Computed values

When Mn₂AgK₃Br₉ (#164) is calculated with r²SCAN+U+rVV10, the number of 4p electrons per bromine atom in filled states is 5.6 and the E_F-referenced center of mass of the occupied Br 4p partial DOS is -2.30 eV.
We ran r2SCAN on CrIr8 (I4/mmm) and found that its number of 3d electrons per chromium atom in filled states is 5.0, its E_F-referenced center of mass of the occupied Cr 3d partial DOS is -2.42 eV, its number of 5d electrons per iridium atom in filled states is 7.8 and its E_F-referenced center of mass of the occupied Ir 5d partial DOS is -3.83 eV.
When Ca4As2Se (Fd-3m) is calculated with r²SCAN+rVV10, the number of 4s electrons per arsenic atom in filled states is 1.8, the arsenic 4s band centre (filled states only, valence band top at zero) is -8.90 eV, the number of 4p electrons per arsenic atom in filled states is 5.0, the arsenic 4p band centre (filled states only, valence band top at zero) is -0.75 eV, the number of 4p electrons per selenium atom in filled states is 5.4 and the selenium 4p band centre (filled states only, valence band top at zero) is -1.96 eV.
We ran r²SCAN+rVV10 on AcBr₃ (#176) and found that its number of 6d electrons per actinium atom in filled states is 1.7, its number of 5f electrons per actinium atom in filled states is 0.4, its actinium 5f band centre (filled states only, valence band top at zero) is -1.39 eV, its number of 4p electrons per bromine atom in filled states is 5.3 and its bromine 4p band centre (filled states only, valence band top at zero) is -1.38 eV.
We ran r2SCAN on Ni₅MgSb (#123) and found that its number of 3d electrons per nickel atom in filled states is 9.0, its E_F-referenced center of mass of the occupied Ni 3d partial DOS is -1.74 eV, its number of 5s electrons per antimony atom in filled states is 1.6, its E_F-referenced center of mass of the occupied Sb 5s partial DOS is -10.27 eV, its number of 5p electrons per antimony atom in filled states is 3.6 and its E_F-referenced center of mass of the occupied Sb 5p partial DOS is -4.17 eV.
When MgY₂LaC (#123) is calculated with r2SCAN, the number of 5d electrons per lanthanum atom in filled states is 2.4, the E_F-referenced center of mass of the occupied La 5d partial DOS is -1.30 eV, the number of 4f electrons per lanthanum atom in filled states is 0.1, the E_F-referenced center of mass of the occupied La 4f partial DOS is -1.09 eV, the number of 4d electrons per yttrium atom in filled states is 2.0 and the E_F-referenced center of mass of the occupied Y 4d partial DOS is -1.38 eV.
When YbN₃O₉ (#14) is calculated with r²SCAN+rVV10, the number of 5d electrons per ytterbium atom in filled states is 1.2, the ytterbium 5d band centre (filled states only, valence band top at zero) is -5.22 eV, the number of 4f electrons per ytterbium atom in filled states is 13.1, the ytterbium 4f band centre (filled states only, valence band top at zero) is -1.44 eV, the number of 2p electrons per nitrogen atom in filled states is 1.8 and the nitrogen 2p band centre (filled states only, valence band top at zero) is -7.76 eV.
When Fe₂Mn₄P₃ (#38) is calculated with r2SCAN, the number of 3d electrons per manganese atom in filled states is 5.8, the E_F-referenced center of mass of the occupied Mn 3d partial DOS is -2.67 eV, the number of 3d electrons per iron atom in filled states is 6.7, the E_F-referenced center of mass of the occupied Fe 3d partial DOS is -2.99 eV, the number of 3p electrons per phosphorus atom in filled states is 3.9 and the E_F-referenced center of mass of the occupied P 3p partial DOS is -5.31 eV.
When C3H4EuN4O3 (P21/c) is calculated with r²SCAN+rVV10, the number of 5d electrons per europium atom in filled states is 0.8, the europium 5d band centre (filled states only, valence band top at zero) is -7.69 eV, the number of 4f electrons per europium atom in filled states is 7.0, the europium 4f band centre (filled states only, valence band top at zero) is -0.10 eV, the number of 2p electrons per carbon atom in filled states is 1.6 and the carbon 2p band centre (filled states only, valence band top at zero) is -9.16 eV.
When Sc₆AtO₁₂ (#148) is calculated with r2SCAN, the number of 3d electrons per scandium atom in filled states is 1.2, the scandium 3d band centre (filled states only, valence band top at zero) is -3.26 eV, the number of 6p electrons per astatine atom in filled states is 1.7, the astatine 6p band centre (filled states only, valence band top at zero) is -6.41 eV, the number of 2p electrons per oxygen atom in filled states is 5.0 and the oxygen 2p band centre (filled states only, valence band top at zero) is -2.86 eV.
When TaSc₂Mg₃N₆ (#12) is calculated with r2SCAN, the number of 3d electrons per scandium atom in filled states is 1.4, the E_F-referenced center of mass of the occupied Sc 3d partial DOS is -2.28 eV, the number of 5d electrons per tantalum atom in filled states is 2.7, the E_F-referenced center of mass of the occupied Ta 5d partial DOS is -3.31 eV, the number of 2p electrons per nitrogen atom in filled states is 4.5 and the E_F-referenced center of mass of the occupied N 2p partial DOS is -2.06 eV.
We ran r2SCAN on Dy2Pt7In16 (Cmmm) and found that its number of 5p electrons per indium atom in filled states is 2.0 and its E_F-referenced center of mass of the occupied In 5p partial DOS is -3.52 eV.